Al2W3N6 [Cmcm, #63] | HSE | calculated energy gap 1.37 eV